Calculated properties

Task: estimate the transition-state theory on rev-vdW-DF2//r2SCAN+rVV10 result for the reaction O-[C6H15Si]* + Ru(EtCp)2 → O-Ru(EtCp)* + [C6H15Si]EtCp (Ru(EtCp)2 = bis(ethylcyclopentadienyl)ruthenium) at a full inhibitor layer of (tert-butyl)(dimethylamino)dimethylsilane (bound by SiMe2(tBu)(NMe2) + H* → SiC6H15* + C2H7N; 0.7 per nm²) on model SiOCH: methylated a-SiO₂, 2.8 Si-CH₃ nm⁻², 1.4 OH nm⁻² (in-plane cell area 1.45 nm², pressure of the gas 10 Pa) (remark: not checked against measurements; a structure isn't fully relaxed; from a constrained structure, not a true saddle; one patch of a glass that a learned potential made; the slab may have a lower form; with estimated vibrations).
Answer: common logarithm of the forward reaction rate coefficient (per second, from the adsorbed state) at 250 °C -19.8